tetragonal Li2Mn2OSe2 [I4/mmm] / r2SCAN+rVV10 / largest altermagnetic splitting: 1.37 eV / mean altermagnetic splitting: 0.551 eV / lead of the best altermagnetic order over the best other: 0.8 meV per magnetic atom